compound  space group  system  functional  calculated band gap [eV]
monoclinic Ag$_{2}$In$_{2}$Bi  Cm  at the lattice parameters of Ag$_{2}$In$_{2}$Sn  AM05  0.00